Computed values

1. CdMgSe2 (cadmium magnesium selenide) in Pmc21, orthorhombic: r²SCAN (remark: without LO-TO splitting) ω_max(Γ) 287 1/cm
2. ScInAlN3 in P3m1, -2.25% uniaxial strain along [1-100]: r²SCAN (remark: without LO-TO splitting) ω_max(Γ) 696 1/cm
3. Ba2Ga3Si in P6/mmm: GGA-PBEsol bulk modulus 47 GPa
4. Co2Si (cobalt silicide) in Fm-3m, cubic: optB86b-vdW (remark: doubtful) magnetization M 0.10 μB per atom
5. Sr2PdLiN (strontium palladium lithium nitride) in P4/mmm, tetragonal: PET-MAD-S 1.6 (machine-learned potential) average volume per atom 21.4 Å³/atom
6. Ba2TiSnO6 (barium titanium tin oxide) in Fm-3m, cubic: PET-MAD-S 1.6+D3(BJ) (machine-learned potential) (remark: without LO-TO splitting) ω_max(Γ) 760 1/cm
7. RbScTe2 (rubidium scandium telluride) in R-3m, rhombohedral, +0.5% uniaxial strain along [1-100]: GGA-PBEsol ΔE vs. the undeformed cell 0.112 meV/atom, uniaxial stress (+ tensile, − compressive) 0.219 GPa
8. intermetallic Mn3Ga in Fm-3m, cubic: MACE-MPA-0 (machine-learned potential) (remark: not the ground state) frequency of the lowest Γ-point optical mode (negative values denote imaginary frequencies) 142.9 1/cm
9. Sc3S2 (scandium sulfide) in R-3m, rhombohedral: DFT-LDA electronic DOS in a window of about ±0.2 eV centered on the Fermi energy 0.952 states/eV per atom
10. Ni6Ga4AlIn in I4/mmm: vdW-DF2 electronic DOS in a window of about ±0.4 eV centered on the Fermi energy 0.423 states/eV per atom
11. AsPTe3 in P2/m: rVV10 average volume per atom 28.5 Å³/atom
12. intermetallic ZnYAl4 in P-3m1, trigonal: SCAN average volume per atom 18.6 Å³/atom
13. Sb5AsP6 in P31m, trigonal: rVV10 bulk modulus 25 GPa
14. Al4CO4 in Cmc21, +1% biaxial strain in the (001) plane, other dimensions held: r²SCAN+D3(BJ)-ATM (remark: without LO-TO splitting) ω_max(Γ) 906 1/cm
15. α-PbO2 in Pbcn: GAM calculated E_gap 0.00 eV [experimental value: PbO2 (β, P42/mnm): optical gap = 1.7 eV]
16. intermetallic LaAgZnAl2 in I-4m2, tetragonal: HSE calculated E_gap 0.00 eV